With MACE-MPA-0 (machine-learned potential), we obtain for SrTlO2Br (space group P21/m, no. 11) a heat of formation of -1.73 eV atom⁻¹.
Calculations on Pt2Ga2Al (space group P-3m1) with r2SCAN+SOC (remark: doubtful: it includes the strain energy of another functional's geometry) yield a heat of formation of -0.77 eV atom⁻¹.
With LDA, we obtain for NiSe (nickel selenide) (space group P-3m1, no. 164) (remark: doubtful: it includes the strain energy of another functional's geometry) a heat of formation of -0.25 eV atom⁻¹. Measurements on NiSe (phase not stated) find a formation enthalpy of -14.1 kcal/mol (298 K).
Calculations on the Y-Sc-Pt compound YScPt (space group P-62m, no. 189) with r2SCAN+SOC (remark: doubtful: it includes the strain energy of another functional's geometry) yield a heat of formation of -1.05 eV atom⁻¹.
With HSE06, we obtain for SrAuP (strontium gold phosphide) (space group P213, no. 198) a heat of formation of -0.88 eV atom⁻¹.
Calculations on Zn2AlInN2O2 (space group Pc, no. 7) with MACE-MPA-0 (machine-learned potential) yield a heat of formation of -1.13 eV atom⁻¹.
Calculations on NaScS2 (sodium scandium sulfide) (space group R-3m, no. 166) with LDA (remark: doubtful: it includes the strain energy of another functional's geometry) yield a heat of formation of -1.88 eV atom⁻¹.
With PBEsol, we obtain for the Ni-Au compound Ni8Au (space group I4/mmm, no. 139) a heat of formation of 0.05 eV atom⁻¹.